Formula	Symmetry	Method	Remark	Mixing energy relative to Si and Sn in the P43212 structure [meV atom⁻¹]
monoclinic Sn11Si	C2, #5	DFT-PBEsol	doubtful: two programs disagree under PBEsol	30.55